Calculated properties

reaction of adsorbed N(CH3)2 with adsorbed NH3 to form adsorbed HN(CH3)2 and NH2 on W(110); optB88-vdW//rev-vdW-DF2 (remark: the same calculation in rev-vdW-DF2 missed its lab check); activation energy relative to the separately adsorbed reactants: 0.72 eV
rutile TiO2 with 2 Ti replaced by Dy and 1 oxygen vacancy in a supercell of 16 formula units, lowest arrangement found, stress-free, space group P1, the ideal rutile cell's axes a ≤ b, single domain at 0 K and fixed strain; PBEsol (remark: the same calculation in r2SCAN+rVV10 missed its lab check; the rutile cell is partly reconstructed; the rutile cell can't hold a distortion that may lower it; the cell is polar, so this may be a frozen ferroelectric's response; undoped rutile TiO2 comes out much too soft); avg. static dielectric constant κ: 85.2; static k-value in the a direction: 69.5; static permittivity εb: 60.7; static dielectric constant along c: 125
SiO2 (amorphous, OH surface density 4.1/nm²), etch step (*O)2SiF2 + HF(g) + iPrOH(g) → (*O)SiF3 + *OH + CH3(CH(CH3)(OH))(g) (HF breaking the Si-O back bond, with iPrOH as the proton's relay; once the site has reacted with 1 HF), at the Si that starts bonded to F at 1.57, F at 1.58, O at 1.60 and O at 1.61 Å, whose 1.61 Å bond breaks, 1.45 nm² cell; RPBE//r2SCAN+rVV10 (remark: not checked against measurements; one patch of a glass that a learned potential made; one site of one small amorphous model; the surface is metastable, as it has a lower form); ΔE_ads of the co-adsorbed reactant pair (negative if favorable): -0.36 eV; reaction energy from separated reactants to separated products: -0.45 eV; E(adsorbed products) − E(separated reactants): -0.36 eV; energy required to desorb the volatile reaction product: -0.09 eV
Au in Fm-3m, vacancy-mediated jump of one Ni solute atom into an adjacent vacant Au site, 2.92 Å jump with fractional vector 0, 0.5, 0.5; RPBE (remark: not checked against measurements; sensitive to the k-points; not relaxed in its magnetic state); activation barrier for the jump: 0.66 eV